Computed values

* LaCoAg (No. 51): r²SCAN lanthanum 5d density of states at the Fermi energy per eV per lanthanum atom 0.60, lanthanum 4f density of states at the Fermi energy per eV per lanthanum atom 0.065, cobalt 3d density of states at the Fermi energy per eV per cobalt atom 0.54, silver 4d density of states at the Fermi energy per eV per silver atom 0.027
* Mg3Pd2Zn3 (No. 63): r²SCAN palladium 4d density of states at the Fermi energy per eV per palladium atom 0.18, zinc 3d density of states at the Fermi energy per eV per zinc atom 0.006
* HfPdSi (No. 11): r²SCAN hafnium 5d density of states at the Fermi energy per eV per hafnium atom 0.43, palladium 4d density of states at the Fermi energy per eV per palladium atom 0.13, silicon 3p density of states at the Fermi energy per eV per silicon atom 0.10
* PaTc2Al (P4/mmm): r²SCAN protactinium 6d density of states at the Fermi energy per eV per protactinium atom 0.26, protactinium 5f density of states at the Fermi energy per eV per protactinium atom 0.42, technetium 4d density of states at the Fermi energy per eV per technetium atom 1.04, aluminum 3p density of states at the Fermi energy per eV per aluminum atom 0.22
* PdPuOTe2 (No. 129): r²SCAN palladium 4d density of states at the Fermi energy per eV per palladium atom 0.32, plutonium 6d density of states at the Fermi energy per eV per plutonium atom 0.11, plutonium 5f density of states at the Fermi energy per eV per plutonium atom 3.16, oxygen 2p density of states at the Fermi energy per eV per oxygen atom 0.067, tellurium 5s density of states at the Fermi energy per eV per tellurium atom 0.025, tellurium 5p density of states at the Fermi energy per eV per tellurium atom 0.44
* Ca3LaFe4O12 (No. 6): r²SCAN+U calcium 3d density of states at the Fermi energy per eV per calcium atom 0.001, lanthanum 5d density of states at the Fermi energy per eV per lanthanum atom 0.002, lanthanum 4f density of states at the Fermi energy per eV per lanthanum atom 0.001, iron 3d density of states at the Fermi energy per eV per iron atom 0.041, oxygen 2p density of states at the Fermi energy per eV per oxygen atom 0.036
* Ta2Fe6B (I4/mmm): r²SCAN tantalum 5d density of states at the Fermi energy per eV per tantalum atom 0.54, iron 3d density of states at the Fermi energy per eV per iron atom 0.78, boron 2p density of states at the Fermi energy per eV per boron atom 0.12
* Ba12Pt5In (No. 12): r²SCAN+rVV10 barium 5d density of states at the Fermi energy per eV per barium atom 0.49, platinum 5d density of states at the Fermi energy per eV per platinum atom 0.046, indium 5s density of states at the Fermi energy per eV per indium atom 0.028, indium 5p density of states at the Fermi energy per eV per indium atom 1.09
* SrPdSn (P-62m): r²SCAN strontium 4d density of states at the Fermi energy per eV per strontium atom 0.42, palladium 4d density of states at the Fermi energy per eV per palladium atom 0.19, tin 5s density of states at the Fermi energy per eV per tin atom 0.036, tin 5p density of states at the Fermi energy per eV per tin atom 0.54
* ZrCuSi2 (No. 139): r²SCAN zirconium 4d density of states at the Fermi energy per eV per zirconium atom 0.49, copper 3d density of states at the Fermi energy per eV per copper atom 0.076, silicon 3p density of states at the Fermi energy per eV per silicon atom 0.25
* Mn4Co3Ru (Pmmm): r²SCAN manganese 3d density of states at the Fermi energy per eV per manganese atom 0.56, cobalt 3d density of states at the Fermi energy per eV per cobalt atom 0.60, ruthenium 4d density of states at the Fermi energy per eV per ruthenium atom 1.32
* Ta2Mn5AlB2 (No. 127): r²SCAN tantalum 5d density of states at the Fermi energy per eV per tantalum atom 0.22, manganese 3d density of states at the Fermi energy per eV per manganese atom 0.53, aluminum 3p density of states at the Fermi energy per eV per aluminum atom 0.11, boron 2p density of states at the Fermi energy per eV per boron atom 0.082
* Ir2ZnSn2 (No. 71): r²SCAN iridium 5d density of states at the Fermi energy per eV per iridium atom 0.51, zinc 3d density of states at the Fermi energy per eV per zinc atom 0.014, tin 5s density of states at the Fermi energy per eV per tin atom 0.089, tin 5p density of states at the Fermi energy per eV per tin atom 0.24
* Ti6CO2 (No. 58): r²SCAN titanium 3d density of states at the Fermi energy per eV per titanium atom 0.93, carbon 2p density of states at the Fermi energy per eV per carbon atom 0.17, oxygen 2p density of states at the Fermi energy per eV per oxygen atom 0.065
* ZrTiPt (Amm2): r²SCAN zirconium 4d density of states at the Fermi energy per eV per zirconium atom 1.15, titanium 3d density of states at the Fermi energy per eV per titanium atom 0.95, platinum 5d density of states at the Fermi energy per eV per platinum atom 0.27
* K2TlAs (Pbcm): r²SCAN+rVV10 thallium 6s density of states at the Fermi energy per eV per thallium atom 0.038, thallium 6p density of states at the Fermi energy per eV per thallium atom 0.12, arsenic 4s density of states at the Fermi energy per eV per arsenic atom 0.002, arsenic 4p density of states at the Fermi energy per eV per arsenic atom 0.42
* YSc2AuN (No. 123): r²SCAN yttrium 4d density of states at the Fermi energy per eV per yttrium atom 0.71, scandium 3d density of states at the Fermi energy per eV per scandium atom 0.77, gold 5d density of states at the Fermi energy per eV per gold atom 0.10, nitrogen 2p density of states at the Fermi energy per eV per nitrogen atom 0.020
* Mg2InGa (No. 225): r²SCAN indium 5s density of states at the Fermi energy per eV per indium atom 0.058, indium 5p density of states at the Fermi energy per eV per indium atom 0.37, gallium 4s density of states at the Fermi energy per eV per gallium atom 0.10, gallium 4p density of states at the Fermi energy per eV per gallium atom 0.27
* BaSrCu2Sb2 (P-3m1): r²SCAN+rVV10 barium 5d density of states at the Fermi energy per eV per barium atom 0.22, strontium 4d density of states at the Fermi energy per eV per strontium atom 0.033, copper 3d density of states at the Fermi energy per eV per copper atom 0.007, antimony 5s density of states at the Fermi energy per eV per antimony atom 0.00, antimony 5p density of states at the Fermi energy per eV per antimony atom 0.020
* SrRhBi (No. 62): r²SCAN+rVV10 strontium 4d density of states at the Fermi energy per eV per strontium atom 0.32, rhodium 4d density of states at the Fermi energy per eV per rhodium atom 0.72, bismuth 6s density of states at the Fermi energy per eV per bismuth atom 0.037, bismuth 6p density of states at the Fermi energy per eV per bismuth atom 0.52
* In2Sn2Bi (No. 164): r²SCAN+rVV10 indium 5s density of states at the Fermi energy per eV per indium atom 0.15, indium 5p density of states at the Fermi energy per eV per indium atom 0.30, tin 5s density of states at the Fermi energy per eV per tin atom 0.081, tin 5p density of states at the Fermi energy per eV per tin atom 0.45, bismuth 6s density of states at the Fermi energy per eV per bismuth atom 0.024, bismuth 6p density of states at the Fermi energy per eV per bismuth atom 0.53
* MgInSn4 (No. 14): r²SCAN indium 5s density of states at the Fermi energy per eV per indium atom 0.12, indium 5p density of states at the Fermi energy per eV per indium atom 0.30, tin 5s density of states at the Fermi energy per eV per tin atom 0.086, tin 5p density of states at the Fermi energy per eV per tin atom 0.43
* Mg8Ga3Sn3 (P-1): r²SCAN gallium 4s density of states at the Fermi energy per eV per gallium atom 0.11, gallium 4p density of states at the Fermi energy per eV per gallium atom 0.42, tin 5s density of states at the Fermi energy per eV per tin atom 0.062, tin 5p density of states at the Fermi energy per eV per tin atom 0.42
* InMo6Te6 (No. 12): r²SCAN+rVV10 indium 5s density of states at the Fermi energy per eV per indium atom 0.49, indium 5p density of states at the Fermi energy per eV per indium atom 0.041, molybdenum 4d density of states at the Fermi energy per eV per molybdenum atom 0.40, tellurium 5s density of states at the Fermi energy per eV per tellurium atom 0.011, tellurium 5p density of states at the Fermi energy per eV per tellurium atom 0.31
* MnRhGe (Ima2): r²SCAN manganese 3d density of states at the Fermi energy per eV per manganese atom 0.33, rhodium 4d density of states at the Fermi energy per eV per rhodium atom 0.43, germanium 4s density of states at the Fermi energy per eV per germanium atom 0.038, germanium 4p density of states at the Fermi energy per eV per germanium atom 0.23
* TaNbInC (No. 187): r²SCAN tantalum 5d density of states at the Fermi energy per eV per tantalum atom 0.63, niobium 4d density of states at the Fermi energy per eV per niobium atom 0.73, indium 5s density of states at the Fermi energy per eV per indium atom 0.004, indium 5p density of states at the Fermi energy per eV per indium atom 0.13, carbon 2p density of states at the Fermi energy per eV per carbon atom 0.063
* TiTaFe2 (No. 123): r²SCAN titanium 3d density of states at the Fermi energy per eV per titanium atom 0.39, tantalum 5d density of states at the Fermi energy per eV per tantalum atom 0.47, iron 3d density of states at the Fermi energy per eV per iron atom 0.43
* V2MoMn3B4 (No. 38): r²SCAN vanadium 3d density of states at the Fermi energy per eV per vanadium atom 0.67, molybdenum 4d density of states at the Fermi energy per eV per molybdenum atom 0.43, manganese 3d density of states at the Fermi energy per eV per manganese atom 0.54, boron 2p density of states at the Fermi energy per eV per boron atom 0.085
* Y3Pt2Ga9 (Immm): r²SCAN yttrium 4d density of states at the Fermi energy per eV per yttrium atom 0.52, platinum 5d density of states at the Fermi energy per eV per platinum atom 0.17, gallium 4s density of states at the Fermi energy per eV per gallium atom 0.034, gallium 4p density of states at the Fermi energy per eV per gallium atom 0.16
* La2PdSn2 (C2/m): r²SCAN lanthanum 5d density of states at the Fermi energy per eV per lanthanum atom 0.90, lanthanum 4f density of states at the Fermi energy per eV per lanthanum atom 0.077, palladium 4d density of states at the Fermi energy per eV per palladium atom 0.18, tin 5s density of states at the Fermi energy per eV per tin atom 0.018, tin 5p density of states at the Fermi energy per eV per tin atom 0.29
* Nb6WAl (No. 38): r²SCAN niobium 4d density of states at the Fermi energy per eV per niobium atom 0.71, tungsten 5d density of states at the Fermi energy per eV per tungsten atom 0.57, aluminum 3p density of states at the Fermi energy per eV per aluminum atom 0.26
* Sc2Rh2In3 (C2/m): r²SCAN scandium 3d density of states at the Fermi energy per eV per scandium atom 0.69, rhodium 4d density of states at the Fermi energy per eV per rhodium atom 0.26, indium 5s density of states at the Fermi energy per eV per indium atom 0.035, indium 5p density of states at the Fermi energy per eV per indium atom 0.31